DFT results

## BaSnS3 in Pnma, orthorhombic, (001) surface, 14.5 Å film
MS0 results
ionization potential: 5.00 eV

## MgMo2O5 in Cmcm, orthorhombic, Cl substituting for O (Cl_{O}) (next to 1 Mg and 3 Mo), 1 in 30
DFT (PBEsol) results
remark: doubtful: the cells may differ in a second way, such as a distortion that only some of them made, so their differences needn't come from the stated change
substitutional energy: 2.93 eV

## Sc2N in I4_1/amd, tetragonal, (001) surface, 11.8 Å film
DFT-LDA results
remark: doubtful: it includes the strain energy of another functional's geometry
surface formation energy: 1.56 J/m^2

## Ga5PAs3Sb in R3m, rhombohedral, Te substituting for As (Te_{As}) (site 1 of 3), 1 in 12
PBEsol+D3(BJ) results
calculated gap between the highest occupied and lowest unoccupied levels: 0.000 eV